DFT results

Crystal & Symmetry & Theory & Absolute reflectance anisotropy between polarizations at 633 nm [points] & Mean interband contribution to Im ε between 800 and 2500 nm & Average 700–1350 nm optical absorption per particle volume for a small spherical nanoparticle in water [μm² per μm³] & Average 400–700 nm optical absorption per particle volume for a small spherical nanoparticle in water [μm² per μm³] \\
\hline
Li3MgHf12N16 & C2/m & r2SCAN & 11 & 10.8 & 12.8 & 26.5 \\